According to AM05, Nb5Pd (Cmmm) has a heat of formation of -0.10 eV/atom.
According to PET-OMat-S+D3(BJ) (machine-learned potential), Hg5S2SeTe2 (I-4m2) has a heat of formation of -0.13 eV/atom.
At the DFT-PBEsol level, Sn2Cu (I4/mcm) shows a heat of formation of 0.00 eV/atom.
According to SCAN+rVV10, Mg2Si2AsP3 (C2) (remark: doubtful: it includes the strain energy of another functional's geometry) has a heat of formation of -0.48 eV/atom.
According to PET-OMat-S (machine-learned potential), La2PtAg (P4/mmm) has a heat of formation of -0.68 eV/atom.
Measurements on MgSiO3 (enstatite, Pbca) find a formation enthalpy of -1549 kJ/mol (298 K). At the optB86b-vdW level, MgSiO3 (C2/m) (remark: doubtful: it includes the strain energy of another functional's geometry) shows a heat of formation of -3.00 eV/atom.
At the SCAN+rVV10 level, TaNb2S6H3 (Cm) shows a heat of formation of -1.02 eV/atom.
According to DFT-HSE06, quaternary Heusler MnCoNiSn (F-43m) has a heat of formation of -0.39 eV/atom.
At the DFT-PBEsol level, VWCN (Pm) shows a heat of formation of -0.68 eV/atom.
According to rev-vdW-DF2, Na2MgSnBr6 (R3) (remark: doubtful: it includes the strain energy of another functional's geometry) has a heat of formation of -1.52 eV/atom.
According to MACE-MPA-0 (machine-learned potential), Ti4S5 (I4/m) has a heat of formation of -1.34 eV/atom.
According to DFT (LDA), BaLa2Mn (R3m) (remark: doubtful: it relaxed to a cell whose proportions differ from the given one's by over 8%) has a heat of formation of 0.33 eV/atom.
At the SevenNet-0 (machine-learned potential) level, Mg2YCu2 (I4/mmm) shows a heat of formation of -0.15 eV/atom.
At the DFT-PBEsol level, BaAs2Bi (C2/m) shows a heat of formation of -0.52 eV/atom.
According to DFT (LDA), Cu6SnTeSe4S4 (Imm2) (remark: doubtful: it includes the strain energy of another functional's geometry) has a heat of formation of -0.13 eV/atom.
According to r²SCAN+D3(BJ)-ATM, AlVGe (P4/nmm) has a heat of formation of -0.28 eV/atom.
According to PET-OMat-S (machine-learned potential), TiSi3C4 (R3m) has a heat of formation of -0.16 eV/atom.
At the DFT (LDA) level, LiYPdSn (F-43m) shows a heat of formation of -0.89 eV/atom.
According to DFT-PBEsol, TiRh2Ga (P4/mmm) has a heat of formation of -0.77 eV/atom.
According to r²SCAN+D3(BJ), NbVMo2Se8 (Pmm2) has a heat of formation of -0.80 eV/atom.
According to RPA@r²SCAN, TiTa (P4/mmm) (remark: doubtful: it includes the strain energy of another functional's geometry) has a heat of formation of 0.16 eV/atom.
At the DFT-PBEsol level, K4CdP2 (R-3m) shows a heat of formation of -0.33 eV/atom.
At the DFT-r2SCAN level, NaKSe (R-3m) shows a heat of formation of -0.83 eV/atom.
According to MACE-MPA-0 (machine-learned potential), Ag6InSn (P-6m2) has a heat of formation of -0.04 eV/atom.